First-principles data

TiSi$_2$ in Fddd, No. 70, freestanding 0.87 nm (111) film, with a the shortest axis and c the longest, 14 atomic layers, both faces Si-terminated and cut 0.28 Å above the next Si layer, with 4.4 O atoms/nm² adsorbed in an ordered layer on the top face, 300 K, current along [10-1] | PBEsol on rescaled r²SCAN geometries (remark: not checked against measurements; partly reconstructed from the ideal cut; for the clean film: partly reconstructed from the ideal cut) | fraction of the adsorbate-free film's ballistic conductance along the same lattice direction: 0.872
V_N defect in the interface region of Si$_3$N$_4$ on GaN(1$\bar{1}$00), 3.4 Å into the GaN from interface 2, at a site bonded to 4 Ga | r2SCAN (remark: one site in one model; the same calculation in HSE06 missed its lab check) | effective correlation energy U for defect charge q = 0: 0.20 eV
reaction AlH(CH$_3$)$_2$Cl* + RuCl(CO)$_3$* → Al(CH$_3$)$_2$Cl* + RuHCl(CO)$_3$* on the Al/Ru-terminated RuAl(110) surface | r²SCAN+rVV10//rev-vdW-DF2 (remark: the same calculation in rev-vdW-DF2 missed its lab check; the path's real top is probably higher; only an estimate, as no saddle converged; the slab's lower magnetic state isn't used) | barrier height from the separately adsorbed reactants: 2.18 eV
gas-phase ion-pair formation e⁻ + ZrH(iPr)3 → ZrH(iPr)2⁺ (rearranged) + iPr⁻ + e⁻ | PBE0-D3(BJ)//ωB97X-D3(BJ) (remark: not checked against measurements) | thermochemical reaction threshold ΔE(0 K): 8.20 eV
amorphous mixed oxide of indium, gallium and zinc in the atomic proportions 2:3:1, In atom (neighbours O at 2.05, 2.07, 2.18 and 2.29 Å; nearest metal Zn at 3.18 Å; 2.23 Å from the defect) with the most spin in its sphere at an O vacancy with one H 3.4 Å away (charge 0; as H on metal; the missing O was bonded to 2 In and 2 Ga; the metals nearest to the vacant site are In at 2.2 Å, In at 2.3 Å, Zn at 2.4 Å, In at 2.7 Å and Ga at 3.2 Å) | r2SCAN (remark: a learned potential made the glass; this form is never the stable one in HSE06) | site-projected s spin magnetisation (PAW sphere): 0.083 electrons | p-projected spin density integrated over the atomic PAW sphere: 0.049 electrons | atomic d spin population ρ$_d$ within the PAW radius: 0.002 electrons
amorphous mixed oxide of indium, gallium and zinc in the atomic proportions 1:1:2, O atom (neighbours Ga at 1.83 Å (which has 4 O), Zn at 1.89 Å (3 O), In at 2.11 Å (5 O); 3.67 Å from the defect) at an O vacancy (charge +2; the missing O was bonded to 1 In and 2 Zn; nearest metals Zn at 2.0 Å, Zn at 2.4 Å, In at 2.7 Å, Ga at 3.1 Å and Ga at 3.5 Å) | r²SCAN ΔSCF (remark: not checked against measurements; a learned potential made the glass; without the cell's charged background, about 0.2 eV higher per unit of positive charge) | O 1s core-level shift (CLS) from the mean O binding energy in the pristine film: 0.37 eV
corundum (Al$_2$O$_3$), O-site N next to the Cu interstitial, charge -1, spin 1/2, about C1 symmetry, nucleus: Al with 5 O at 1.79 to 2.08 Å and 1 Cu at 2.12 Å, with the most spin | DD-PBE0 on HSE06 geometries (remark: this charge is never the stable one; the isotropic part lacks core polarization) | a$_{iso}$(²⁷Al): 1180 MHz | ²⁷Al anisotropic hyperfine constant b (A∥ = a + 2b): 32.4 MHz
GaN, Ga-site Be next to Ga-site Si, charge 0, Cs symmetry, atom: the defect's Si, with 4 N as neighbours | r2SCAN | largest principal self-force constant with all other atoms frozen: 32.0 eV/Å² | middle eigenvalue of the on-site force-constant matrix with all other atoms held fixed: 29.3 eV/Å² | on-site force constant along the softest direction (all other atoms fixed): 26.7 eV/Å²
rearranged form of bare β-Si3N4(0001), one impact of a neutral 5 eV O atom, incident along the normal, on a line that passes 1.78 Å from N 0.8 Å below the top and 0.46 Å from Si 1.9 Å below the top, slab at 0 K, depths below the host's highest atom, negative above it | r²SCAN molecular dynamics (remark: the total energy wasn't well conserved; one trajectory, not a mean) | projectile kinetic energy E$_k$ at time 1.1 fs: 5.18 eV | projectile kinetic energy E$_k$ at time 9.1 fs: 5.38 eV | projectile kinetic energy E$_k$ at time 16.8 fs: 5.37 eV | projectile kinetic energy E$_k$ at time 24.8 fs: 5.10 eV | projectile kinetic energy E$_k$ at time 31.3 fs: 0.22 eV | projectile kinetic energy E$_k$ at time 40.2 fs: 1.52 eV
α-cristobalite SiO2(101) with 4.9 single silanols per nm², reaction O-SiHMe(OEt)* + H2O → O-SiHMe(OH)* + EtOH (co-reactant's ligand exchange; following O-H* + SiHMe(OEt)2 → O-SiHMe(OEt)* + EtOH; the grafted Si is bonded to one O of the surface), 1.63 nm² cell | transition-state theory on HSE06-D3(BJ)//r²SCAN+rVV10 with a ωB97M-V cluster correction (remark: r2SCAN+rVV10 missed its lab check on barriers; a higher saddle may lie on the way) | log10 of the reaction rate per free site (s⁻¹) from the gas phase at 1 Torr and 100 °C: -7.9 | log10 of the reaction rate per free site (s⁻¹) from the gas phase at 1 Torr and 200 °C: -6.2 | log10 of the reaction rate per free site (s⁻¹) from the gas phase at 1 Torr and 300 °C: -5.1 | log10 of the reaction rate per free site (s⁻¹) from the gas phase at 1 Torr and 400 °C: -4.3 | log_10 k(100 °C) for barrier crossing by the adsorbed reactant (k in s⁻¹): -6.0 | log_10 k(200 °C) for barrier crossing by the adsorbed reactant (k in s⁻¹): -2.3
Mo(110)/monoclinic HfO$_2$(010)/Mo(110) stack, O atom (bonded to 2 Hf at 2.08 to 2.10 Å and 2 Mo at 2.15 to 2.23 Å; 2.9 Å from the defect's centre; 1.8 Å into the monoclinic HfO2(010) from the electrode's outer plane) at N on O's site (1.4 Å outside the electrode's outer plane) in a stack | r²SCAN ΔSCF (remark: atoms' shifts narrowly missed their lab check; one small model of the interface) | defect-induced shift in the O 1s binding energy of the same atom: 0.11 eV
interstitial H near the interface of SiO2 on Si0.5Ge0.5(001) strained to Si, 0.6 Å into the amorphous SiO2 from interface 1, bonded to 2 Si at charge +1, bonded to 1 Si at charge -1, Fermi level at the VBM of Si0.5Ge0.5, against H2 molecules | HISS (remark: one site in one model; its rebonding leaves an atom further out short of a bond; not checked against measurements) | ΔH$_f$ (q = 0): 1.40 eV | ΔH$_f$ (q = -1): 1.76 eV